Calculated properties

InAl₂Sb₃ (space group No. 9); r2SCANh; formation energy: -0.30 eV/atom
PdTeCl2 (space group P-1); rev-vdW-DF2; formation energy: -0.61 eV/atom
HfMoP (space group No. 189); r²SCAN; formation energy: -1.03 eV/atom
BiInO₂ (space group No. 11); r2SCAN+rVV10; formation energy: -1.33 eV/atom
Li4Co3Fe(PO4)4 (space group Pm); r2SCAN+U; formation energy: -2.30 eV/atom
thortveitite (Sc2Si2O7) (space group C2/m); r²SCAN; formation energy: -3.44 eV/atom
KCaBiCl₆ (space group No. 4); HSE; formation energy: -1.78 eV/atom
Zr3O3N2 (space group Cmcm); HSE; formation energy: -2.79 eV/atom
4H hexagonal perovskite barium rhodate; r²SCAN; formation energy: -1.85 eV/atom
Ba2ZnF6 (space group I4/mmm); r²SCAN; formation energy: -3.66 eV/atom
CuZnAuSiTe₄ (space group No. 82); HSE06+D3; formation energy: -0.16 eV/atom
WSb14O24 (space group P1); r2SCANh; formation energy: -1.42 eV/atom
CuAlTeSe (space group Cc); HSEsol; formation energy: -0.64 eV/atom
yttrium chromate(VI) (Y₂Cr₃O₁₂) (space group No. 70); r2SCAN+U; formation energy: -2.40 eV/atom
Na4Cu3FeO8 (space group R-3m); r2SCAN+U; formation energy: -1.27 eV/atom
Nd₃Ni₂Sn₇ (space group No. 65); r²SCAN; formation energy: -0.61 eV/atom
Ag₇Te₃S (space group No. 8); r2SCAN+rVV10; formation energy: -0.03 eV/atom
VSeCl (space group No. 119); r²SCAN; formation energy: -1.27 eV/atom
lead(IV) sulfide (PbS₂) (space group No. 186); HSE06+D3; formation energy: -0.01 eV/atom
In₃Te₂Se₂ (space group No. 12); GGA-PBEsol; formation energy: -0.37 eV/atom
Zn₄(P₂S₆)₃ (space group No. 12); r2SCAN+rVV10; formation energy: -0.45 eV/atom
Bi₃AsTe₃S₃ (space group No. 160); rev-vdW-DF2; formation energy: -0.25 eV/atom
ScNi₄P₂ (space group No. 136); r²SCAN; formation energy: -0.86 eV/atom
wolframite-type indium niobate; HSE06+D3; formation energy: -2.34 eV/atom
tristrontium aluminate (Sr₃Al₂O₆) (space group No. 148); HSE; formation energy: -3.01 eV/atom [experiment: Sr3Al2O6 (Pa-3): formation enthalpy -3544.7 kJ/mol (298 K)]
MgWIr₂ (space group No. 225); r²SCAN; formation energy: -0.12 eV/atom
LaCu6Ag6 (space group Immm); r²SCAN; formation energy: -0.04 eV/atom
Sc₄In₂O₉ (space group No. 165); PBE0; formation energy: -3.01 eV/atom
Ti3Se2S4 (space group P3m1); r2SCAN+rVV10; formation energy: -1.45 eV/atom
MgAu₂Ga₂ (space group No. 164); r2SCAN+rVV10; formation energy: -0.32 eV/atom
Sc3GeS2 (space group Immm); r2SCAN+rVV10; formation energy: -1.79 eV/atom
La3Al5O12 (space group Ia-3d); r²SCAN; formation energy: -3.47 eV/atom